Calculated properties

1. wurtzite AlN (space group P63mc), Na on Al's site, charge -1, spin 1/2, about Cs symmetry, nucleus: Al with 4 N at 1.87 to 1.91 Å, 1.91 Å from the atom with the most spin: hybrid DFT (HSE06) (remark: the isotropic part lacks core polarization) ²⁷Al principal hyperfine constant Aii (smallest in magnitude) -21.9 MHz, intermediate-magnitude principal component of A(²⁷Al) -24.7 MHz, largest-magnitude principal value of the ²⁷Al hyperfine tensor -25.5 MHz